nearest-neighbor N_Se–N_Se pair on opposite sides of a free-standing 2H-MoSe₂ monolayer by dielectric-dependent range-separated hybrid r²SCAN (remark: such values missed their lab check) => ε(−/0) − Ev 1.82 eV, Ec − ε(−/0) 0.61 eV, (0/-1) transition level referenced to vacuum -4.16 eV, ε(2−/−) − Ev 2.00 eV, Ec − ε(2−/−) 0.43 eV, (-1/-2) transition level referenced to vacuum -3.98 eV
diamond cubic Si (Fd-3m), Pt on Si's site next to Se on Si's site, in its lowest form at each charge by DD-r²SCAN => ε(+/2+) − Ev 0.27 eV, pressure coefficient of the (+2/+1) transition level relative to the valence band maximum -1 meV/GPa, pressure coefficient of EC − ε(+2/+1) -16 meV/GPa
2H-MoTe₂, titanium interstitial defect by r²SCAN+rVV10 with HSE06 band edges (remark: a lower state may be missing; less sure for a partly filled d or f shell) => ε(0/2+) − Ev 0.33 eV, Ec − ε(0/2+) 0.86 eV
GaN, vacancy–arsenic complex (V(N)–As(N)), net spin 0 μB at charge +3 and 1 μB at charge +2, in a metastable form at charge +2 by HISS (remark: one charge is never the lowest (negative U); this method missed its lab check) => ε(2+/3+) − Ev 1.00 eV, Ec − ε(2+/3+) 3.06 eV
AlN, substitutional chromium impurity at the aluminum site, net spin 4 μB at charge -1 and 5 μB at charge -2 by DD-r²SCAN => ε(2−/−) − Ev 5.68 eV, Ec − ε(2−/−) 0.97 eV
monoclinic ZrO2 (P21/c), Ti on Zr's site, net spin 1 μB at charge +1 and 0 μB at charge 0 by HSE06 hybrid DFT (remark: the same atoms are lower as another defect; the host itself traps this carrier about as well) => ε(0/+) − Ev 0.43 eV, Ec − ε(0/+) 4.86 eV
ordered AlSb₀.₇₅As₀.₂₅ (#215), substitutional calcium impurity at the aluminum site, an ordered alloy by HSE06 hybrid DFT (remark: not converged with the cell's size; spin-orbit coupling matters here, and is left out; not checked against measurements) => ε(−/0) − Ev 0.18 eV, Ec − ε(−/0) 1.25 eV
zinc-blende ZnS (F-43m), Hf on Zn's site by HSE06 hybrid DFT (remark: spin-orbit coupling matters here, and is left out; less sure for a partly filled d or f shell; the host's gap may be too narrow) => ε(+/2+) − Ev 2.14 eV, Ec − ε(+/2+) 1.24 eV, ε(0/+) − Ev 3.09 eV, Ec − ε(0/+) 0.29 eV
tetragonal rutile SnO₂, substitutional nitrogen impurity at the oxygen site, net spin 1 μB at charge +4 and 2 μB at charge +3, in a metastable form at charge +3 by HSE06 hybrid DFT (remark: it has rearranged away from the named sites; the same atoms are lower as another defect; one charge is never the lowest (negative U)) => ε(3+/4+) − Ev 2.26 eV, Ec − ε(3+/4+) 0.61 eV
ordered Hf₀.₅Zr₀.₅O₂ (#7), substitutional carbon impurity at the oxygen site, on the O site with 2 Hf + 2 Zr neighbours at a mean 2.19 Å, net spin 1 μB at charge +3 and 0 μB at charge +2 by HSE06 hybrid DFT (remark: it has rearranged away from the named sites) => ε(2+/3+) − Ev 2.96 eV, Ec − ε(2+/3+) 2.66 eV
amorphous Zr₂Al₂O₇ with one added W atom, mean over cells' lowest sites by HSE06 on r²SCAN geometries (remark: not checked against measurements; a learned potential made the glass; an electronic state is unsure) => ε(0/+) − Ev 4.11 eV
W-atom interstitial in amorphous SiCN:H film material with hydrogen concentration of 39 at.%, mean over cells' lowest sites by DD-PBE0 on r²SCAN geometries (remark: not checked against measurements; the glass is a bond-switching model) => ε(+/2+) − Ev 1.69 eV, ε(0/+) − Ev 2.18 eV
monoclinic HfO2 (P21/c), interstitial Si by r²SCAN with HSE06 band edges (remark: a lower state may be missing; the host's gap may be too narrow) => ε(2−/0) − Ev 4.99 eV, Ec − ε(2−/0) 0.69 eV
free-standing single layer of 1T-HfS₂ with one adsorbed cobalt atom by r²SCAN+rVV10 (remark: such values missed their lab check) => ε(+/2+) − Ev -0.38 eV, Ec − ε(+/2+) 2.00 eV, (+2/+1) transition level referenced to vacuum -7.09 eV
tetragonal SrTiO₃, substitutional ruthenium impurity at the titanium site, net spin 2 μB at charge 0 and 1 μB at charge -1 by HISS (remark: depends on the cell's size; may include a distortion of the host itself; this method missed its lab check) => ε(−/0) − Ev 2.73 eV, Ec − ε(−/0) 1.33 eV
cubic La₂O₃ (#206), chlorine interstitial defect by r²SCAN with HSE06 band edges (remark: a lower state may be missing; r2SCAN misplaces the host's 4f levels; the host's gap may be too narrow; the guest may have taken a host atom's site) => ε(−/+) − Ev 1.22 eV, Ec − ε(−/+) 3.71 eV